r2SCAN gives tetragonal La₅As₄Sb (I4/mmm) ((001)-plane biaxial strain: +0.75%) a cell parameter a of 4.473 Å, a c-axis length of 31.26 Å, a mass per unit volume of 5.926 g cm⁻³, an average nearest-neighbor distance of 3.085 Å, a d_min(La–first shell) of 3.046 Å and a distance from La to its farthest first-shell neighbor of 3.243 Å.

r2SCAN predicts that orthorhombic Y₈C₂BiPb₃ (Amm2) ((001)-plane biaxial strain: -0.8%) has an atomic volume of 26.3 Å3/atom.

PET-OMat-S (machine-learned potential) predicts that cubic Bi₂SnHg (Pm3̄m) has a Hill shear modulus of 4.47 GPa, an isotropic Young's modulus in the Voigt–Reuss–Hill (VRH) scheme of 12.81 GPa, a highest Γ-point phonon frequency of the simulation cell of 98.49 cm-1, a total energy with respect to the Fm3̄m-ordered phase of 13.50 meV/atom and a ν_VRH of 0.433.

PBEsol gives rhombohedral lanthanum ferrite (LaFeO₃) (R3̄c) a magnetic moment per atom of 0.59 μ_B/atom. Experimentally, LaFeO3 (orthorhombic perovskite, Pnma) has a saturation moment per atom of 0.0088 μB (single crystal, in a saturating field, weak ferromagnetic moment of canted antiferromagnet, bulk).

vdW-DF predicts that tetragonal HfCo₂Si₂ (I4/mmm) (+3% [110] uniaxial strain) has an electronic density of states near the Fermi level (within about 0.2 eV) of 0.602 states/eV per atom.

r2SCAN predicts that orthorhombic NbRb₃Se₂Te₂ (Fmm2) has an atomic volume of 40.5 Å3/atom.

HSE06 gives TiC (Cmmm) an electronic density of states near the Fermi level (within about 0.2 eV) of 0.195 states/eV per atom and a Fermi-surface average of vF of 6.220 10⁵ m/s.

HSE12 predicts that Co2Ir2CuRu2 (Pm) (on the lattice of Co2Ni2CuRu2) has a calculated band gap Eg of 0.00 eV.

HSE06 predicts that rhombohedral Al₆C₃N₂ (R3̄m) (+0.5% [11̄00] uniaxial strain) has a calculated Eg (direct) of 1.228 eV.

PBEsol gives orthorhombic nickel digermanide (NiGe₂) (Cmce) an atomic volume of 14.7 Å3/atom.

GW (G0W0@HSE06) predicts that CaCoS2O8 (C2/m) (+1% uniaxial strain along [100]) has a calculated band gap Eg of 7.71 eV.

r2SCAN gives tetragonal Al₃Mn₂Ir (P4/mmm) (remark: doubtful: it relaxed to a cell whose proportions differ from the given one's by over 8%) a calculated band gap Eg of 0.00 eV.

r2SCAN gives orthorhombic Zn₂BeSeTe₂ (Imm2) an E_f of -0.61 eV per atom.

SCAN+rVV10 predicts that trigonal CuCo (P3̄m1) (at 10 GPa) has an electronic density of states near the Fermi level (within about 0.2 eV) of 0.581 states/eV per atom, a spin polarization near the Fermi level of -53.96 % and a maximum atom-resolved spin moment of 1.823 μB.

vdW-DF3-opt2 gives Sn6GeSi5 (P3m1) an E_f of 0.16 eV per atom.

PET-OMat-S (machine-learned potential) gives trigonal PtCoIr₂Si₂ (P3m1) a bulk elastic modulus of 220 GPa.

r2SCAN gives monoclinic Sn₄GeSiC₂ (Pm) (+4.5% [100] uniaxial strain) a cell parameter a of 6.732 Å, a unit-cell parameter b of 3.898 Å, a c-axis length of 6.989 Å, a mass per unit volume of 5.429 g cm⁻³, an average nearest-neighbor distance of 2.153 Å and a d_min(Sn–first shell) of 2.319 Å.

MACE-MPA-0 (machine-learned potential) predicts that tetragonal GaFeMnW (P4̄2m) has an aggregate shear-wave velocity VS of 2.626 km/s and a θD from elastic constants of 371.2 K.

TASK predicts that tetragonal In₂MgSiN₄ (I4̄2m) has a hole conductivity effective mass (directional harmonic mean) of 1.161 m_0.

PET-OMat-S (machine-learned potential) gives monoclinic HgMn₂MgSTe₃ (Pm) (remark: not the ground state) a lowest Γ-point phonon frequency excluding acoustic modes (imaginary reported as negative) of 18.24 cm-1.

PET-MAD-S 1.6+D3(BJ) (machine-learned potential) gives Ca3SbBrCl2 (P4/mmm) (remark: without LO-TO splitting) an ω_max(Γ) of 273 cm-1.

LDA predicts that monoclinic Sn₆Pb₂Se₇S (Cm) ((010) in-plane biaxial strain of +2%, no out-of-plane cell relaxation) has a calculated Eg (direct) of 0.648 eV.

HSE06 gives Sr2MgIn3 (Cm) an atomic volume of 30.3 Å3/atom.

PBEsol predicts that monoclinic Si₃C₄ (C2/m) (+3% [100]/[010] shear strain) has a hole conductivity effective mass (directional harmonic mean) of 0.463 m_0, an E_strain of 5.521 meV/atom and a shear stress τ of 5.894 GPa.